LAK on r²SCAN geometries gives an In atom (bonded to 5 O; 3.92 Å from the defect) at an O vacancy (charge 0; the missing O was bonded to 1 In, 2 Ga and 1 Zn; nearest metals Ga at 1.6 Å, In at 2.1 Å, Ga at 2.2 Å, Zn at 2.5 Å and Ga at 2.9 Å) in low-density non-crystalline InGaZnO4 (mass density 4.75 g/cm³) (remark: such values missed their lab check, which had only other elements; a learned potential made the glass) a ¹¹⁵In quadrupolar coupling constant C_Q of -185 MHz. r2SCAN meta-GGA gives an In atom (with a share of the trapped electrons; neighbours O at 2.11, 2.16, 2.25 and 2.41 Å; nearest metal In at 2.87 Å; 3.38 Å from the defect) at interstitial H (charge -1; as a hydroxyl; nearest metals Zn at 2.6 Å, In at 2.8 Å, In at 2.9 Å, In at 3.1 Å and In at 3.1 Å) in amorphous In-Ga-Zn-O (In:Ga:Zn = 5:1:3) (remark: such values missed their lab check, which had only other elements; a learned potential made the glass; metals trap two of the electrons, and in HSE06 such forms are almost never as stable as charge +1; includes a lasting rearrangement of the glass; the sign means little, as η is near 1) a ¹¹⁵In quadrupolar coupling constant C_Q of 206 MHz and a quadrupole asymmetry parameter η of 0.95. HSE06 on r²SCAN geometries gives an In atom (bonded to 6 O at 2.15 to 2.29 Å) in amorphous In-Ga-Zn-O (In:Ga:Zn = 3:1:2) (quenched structure 3, no defects) (remark: such values missed their lab check, which had only other elements; a learned potential made the glass) a ¹¹⁵In quadrupolar coupling constant C_Q of -133 MHz. HSE06 on r²SCAN geometries predicts that an In atom (bonded to 5 O at 2.05 to 2.23 Å) (the higher in coupling of 2 such) in amorphous In-Zn oxide (In:Zn = 5:1) (defect-free, quenched sample 2) (remark: such values missed their lab check, which had only other elements; a learned potential made the glass) has a ¹¹⁵In quadrupolar coupling constant C_Q of 216 MHz. LAK on r²SCAN geometries gives an In atom (with a share of the trapped electrons; neighbours O at 2.17, 2.30, 2.33, 2.36 and 2.43 Å; nearest metal Ga at 2.76 Å; 2.96 Å from the defect) at interstitial H (charge -1; as a hydroxyl; nearest metals Zn at 2.5 Å, Ga at 2.8 Å, In at 2.8 Å, In at 3.0 Å and In at 3.0 Å) in amorphous In-Ga-Zn oxide (In:Ga:Zn = 2:1:1) (remark: such values missed their lab check, which had only other elements; a learned potential made the glass; it may ionize in a larger cell; metals trap two of the electrons, and in HSE06 such forms are almost never as stable as charge +1) a ¹¹⁵In quadrupolar coupling constant C_Q of -251 MHz and a quadrupole asymmetry parameter η of 0.42. r2SCAN meta-GGA predicts that an In atom (neighbours O at 2.04, 2.06, 2.09 and 2.10 Å; nearest metal In at 3.29 Å; 2.84 Å from the defect) at interstitial H (charge +1; as a hydroxyl; nearest metals In at 2.7 Å, In at 2.8 Å, In at 3.1 Å, In at 3.2 Å and In at 3.2 Å) in In2O3 with an amorphous structure (remark: such values missed their lab check, which had only other elements; a learned potential made the glass; includes a lasting rearrangement of the glass) has a ¹¹⁵In quadrupolar coupling constant C_Q of -227 MHz and a quadrupole asymmetry parameter η of 0.55. HSE06 on r²SCAN geometries predicts that an In atom (bonded to 6 O; to 5 O without the defect; 4.00 Å from the defect) at an O vacancy holding one H (charge -1; as H on metal; the missing O was bonded to 3 In; nearest metals In at 2.1 Å, In at 2.2 Å, In at 2.3 Å, In at 2.6 Å and In at 3.6 Å) in amorphous In-Ga-Zn-O (In:Ga:Zn = 10:1:1) (remark: such values missed their lab check, which had only other elements; a learned potential made the glass; it may ionize in a larger cell; metals trap two of the electrons, and in HSE06 such forms are almost never as stable as charge +1) has a ¹¹⁵In quadrupolar coupling constant C_Q of 248 MHz. LAK on r²SCAN geometries gives an In atom (bonded to 6 O; 2.71 Å from the defect) at an O vacancy holding two H (charge +2; as one H on metal and a hydroxyl; the missing O was bonded to 2 In and 2 Zn; nearest metals Zn at 1.9 Å, In at 2.0 Å, In at 2.3 Å, Zn at 3.0 Å and Zn at 3.5 Å) in In-Zn-O in the amorphous phase (In:Zn at. ratio 1:2) (remark: such values missed their lab check, which had only other elements; a learned potential made the glass) a ¹¹⁵In quadrupolar coupling constant C_Q of 89 MHz. r2SCAN meta-GGA predicts that an In atom (bonded to 5 O; 2.75 Å from the defect) at interstitial H (charge +1; as a hydroxyl; nearest metals Zn at 2.5 Å, Zn at 2.5 Å, In at 2.8 Å, In at 2.9 Å and In at 3.1 Å) in In-Zn-O in the amorphous phase (In:Zn at. ratio 1:1) (remark: such values missed their lab check, which had only other elements; a learned potential made the glass) has a ¹¹⁵In quadrupolar coupling constant C_Q of -110 MHz and a quadrupole asymmetry parameter η of 0.80. LAK on r²SCAN geometries predicts that an In atom (bonded to 5 O at 2.07 to 2.27 Å) in In-Ga-O in the amorphous phase (In:Ga at. ratio 3:1) (quenched structure 2, no defects) (remark: such values missed their lab check, which had only other elements; a learned potential made the glass) has a ¹¹⁵In quadrupolar coupling constant C_Q of -161 MHz. r2SCAN meta-GGA gives an In atom (bonded to 6 O at 2.10 to 2.55 Å) in amorphous In-Ga-Zn-O (In:Ga:Zn = 5:1:6) (quenched structure 3, no defects) (remark: such values missed their lab check, which had only other elements; a learned potential made the glass) a ¹¹⁵In quadrupolar coupling constant C_Q of 260 MHz and a quadrupole asymmetry parameter η of 0.27.